Computed values

With r2SCAN, we obtain for orthorhombic Pb<sub>2</sub>CrGaO<sub>5</sub> (space group Ima2, no. 46) a net spin moment of 0.00 μB/atom.